When monoclinic Zn3NaRbO4 (space group Cm) is calculated with MACE-MPA-0 (machine-learned potential), the volume is 14.5 Å³/atom.